Calculated properties

HSE run on Ga8P6AsSb (Amm2), neutral P vacancy (site 2 of 3), 32-atom cell, from the pure elements (remark: doubtful: it includes the strain energy of another functional's geometry) finished: E_form = 4.0 eV
r2SCAN+SOC run on rhombohedral AlPtMo3Nb3 (R3), neutral missing Pt atom, 32-atom cell, from the pure elements (remark: doubtful: it includes the strain energy of another functional's geometry) finished: E_form = 4.4 eV
LDA run on TaW3Se8 (Imm2), neutral W-on-Se antisite (site 1 of 4), 24-atom cell, from the pure elements (remark: doubtful: it includes the strain energy of another functional's geometry) finished: E_form = 4.8 eV
HSE run on orthorhombic ordered Ge0.0625Si0.9375 (Pmm2), neutral missing Si atom (site 3 of 11), 32-atom cell, Ge-rich (remark: doubtful: it includes the strain energy of another functional's geometry) finished: E_form = 4.2 eV
HSE run on tetragonal Al5Co (I4/mcm), neutral antisite Al on the Co sublattice, 24-atom cell, Co-rich (remark: doubtful: it includes the strain energy of another functional's geometry) finished: E_form = 3.0 eV
vdW-DF-cx run on Y2SnN (R-3m), neutral N vacancy, 28-atom cell, from the pure elements (remark: doubtful: it includes the strain energy of another functional's geometry) finished: E_form = 5.1 eV
r2SCAN-L run on tetragonal Cu4Au5Mg (P4/mmm), neutral missing Cu atom (next to 8 Au and 6 Cu), 40-atom cell, from the pure elements (remark: doubtful: it includes the strain energy of another functional's geometry) finished: E_form = 0.3 eV
LDA run on Mg5Au6Ga (C2/m), neutral Mg vacancy (next to 8 Au and 6 Mg), 24-atom cell, from the pure elements (remark: doubtful) finished: E_form = 2.2 eV
GGA-PBEsol run on hexagonal Sn3Zr5S (P63/mcm), neutral missing Zr atom (8-fold site), 36-atom cell, from the pure elements finished: E_form = 2.8 eV
HSE run on trigonal Sn2InAg7Au2 (P3m1), neutral N at an interstitial site, 48-atom cell, from the pure elements (remark: doubtful: it includes the strain energy of another functional's geometry) finished: E_form = 2.4 eV
GGA-PBEsol run on triclinic AlGa5PSb5 (P1), neutral missing Sb atom (site 3 of 5), 24-atom cell, from the pure elements (remark: doubtful) finished: E_form = 2.2 eV
r²SCAN run on hexagonal AlCu2Hf (P63/mmc), neutral missing Cu atom, 32-atom cell, from the pure elements finished: E_form = 1.4 eV
r²SCAN run on trigonal Bi2ZnO6 (P-31m), neutral missing O atom, 27-atom cell, from the pure elements finished: E_form = 0.6 eV
SevenNet-l3i5 (machine-learned potential) run on orthorhombic LaPSe (Pnma), neutral missing La atom, 24-atom cell, from the pure elements finished: E_form = 5.5 eV
MACE-MPA-0 (machine-learned potential) run on hexagonal CoSc6Te2 (P-62m), neutral antisite Te on the Sc sublattice (13-fold site), 27-atom cell, from the pure elements finished: E_form = -0.2 eV
MACE-MPA-0 (machine-learned potential) run on orthorhombic In3RhMg2 (Pmma), neutral antisite Mg on the Rh sublattice, 24-atom cell, from the pure elements finished: E_form = 1.8 eV